{"formula": "amorphous InGaZnO4", "case": "O atom (bonded to 1 In and 2 Ga; to 1 In, 2 Ga and 1 Zn without the defect; 2.89 Å from the defect) at an O vacancy holding one H (charge +1; as H on metal; the missing O was bonded to 1 In, 1 Ga and 2 Zn; nearest metals Ga at 1.9 Å, In at 2.3 Å, Zn at 2.6 Å, Zn at 3.1 Å and In at 3.6 Å)", "xc": "r2SCAN", "remark": "not checked against measurements; a learned potential made the glass; includes a lasting rearrangement of the glass; without the cell's charged background, about 0.2 eV higher per unit of positive charge; with the core hole its sign may differ", "initial-state O 1s core-level shift (CLS) from the mean O binding energy in the defect-free film [eV]": -0.01, "initial-state chemical shift of the O 1s XPS binding energy from the same atom's defect-free value [eV]": -0.41}